Computed values

BLYP gives neutral Ni on the Cu site (NiCu) in cubic ZrNiCu4 (#216) (supercell of 24 atoms) a mean density of states in a window of roughly ±0.4 eV centred on E_F of 0.504 states/eV per atom. GGA-PBEsol gives neutral Nb on the Sc site (NbSc) in hexagonal Sc2NbB6 (#191) (supercell of 27 atoms) a mean density of states in a window of roughly ±0.4 eV centred on E_F of 0.116 states/eV per atom. GGA-PBEsol gives a neutral Pd-on-Ga antisite (site 1 of 3) in Ba2PdAu3Ga4 (P-4m2) (30-atom cell) a mean density of states in a window of roughly ±0.4 eV centred on E_F of 0.518 states/eV per atom. GGA-PBEsol predicts that a neutral missing Pd atom (VPd) in tetragonal SrPd2Au4 (#139) (supercell of 28 atoms) has a mean density of states in a window of roughly ±0.4 eV centred on E_F of 0.348 states/eV per atom. HISS gives a substitutional Co impurity at the Ni site (CoNi) in cubic Nb3Ni (#223) (substituted fraction x = 1/8) a mean density of states in a window of roughly ±0.4 eV centred on E_F of 0.708 states/eV per atom. r2SCAN+SOC predicts that a substitutional Hf impurity at the Ti site (HfTi) in cubic TiNi4Cu (#216) (substituted fraction x = 1/4) has a mean density of states in a window of roughly ±0.4 eV centred on E_F of 0.688 states/eV per atom. GGA-PBEsol predicts that neutral Nb on the Al site (NbAl) in trigonal Sr3NbAl2O9 (#164) (supercell of 45 atoms) has a mean density of states in a window of roughly ±0.4 eV centred on E_F of 0.244 states/eV per atom. optB86b-vdW predicts that a substitutional Ir impurity at the Pt site (IrPt) (site 3 of 4) in tetragonal Mg2RuPt9 (#123) (substituted fraction x = 1/18) has a mean density of states in a window of roughly ±0.4 eV centred on E_F of 0.967 states/eV per atom. HSE06 hybrid DFT predicts that orthorhombic Rh2AgZn3 (#65) has a mean density of states in a window of roughly ±0.4 eV centred on E_F of 0.150 states/eV per atom. r2SCAN meta-GGA predicts that a substitutional Fe impurity at the Ni site (FeNi) in trigonal CoNi2Ga6 (#164) (substituted fraction x = 1/8) has a mean density of states in a window of roughly ±0.4 eV centred on E_F of 0.489 states/eV per atom, a spin polarization P close to the Fermi level of 0.71 % and a max. atomic spin moment m_s of 2.205 μB. GGA-PBEsol predicts that a neutral missing Ru atom (VRu) in hexagonal Ta2RuCo3 (#194) (supercell of 36 atoms) has a mean density of states in a window of roughly ±0.4 eV centred on E_F of 1.286 states/eV per atom, a spin polarization P close to the Fermi level of -10.95 %, a total magnetic moment per cell of 8.192 μB and a max. atomic spin moment m_s of 0.738 μB. TASK gives Cu substituting for Si in Ir2Si (Pnma) (1 in 8) a mean density of states in a window of roughly ±0.4 eV centred on E_F of 0.464 states/eV per atom. rVV10 predicts that monoclinic Hf2Ti2P5 (#12) has a mean density of states in a window of roughly ±0.4 eV centred on E_F of 0.404 states/eV per atom. HSE06 hybrid DFT predicts that neutral As on the Cu site (AsCu) (12-fold site) in tetragonal CaCu6As2 (#123) (supercell of 36 atoms) has a mean density of states in a window of roughly ±0.4 eV centred on E_F of 0.212 states/eV per atom. GGA-PBEsol predicts that a substitutional W impurity at the Ti site (WTi) (15-fold site) in orthorhombic Ti3SnN (#63) (substituted fraction x = 1/18) has a mean density of states in a window of roughly ±0.4 eV centred on E_F of 0.628 states/eV per atom. r2SCAN meta-GGA predicts that a substitutional Cl impurity at the Se site (ClSe) (next to 1 Nb and 2 Ti) in a sheet of Nb2TiSe6 (substituted fraction x = 1/18) has a mean density of states in a window of roughly ±0.4 eV centred on E_F of 0.369 states/eV per atom.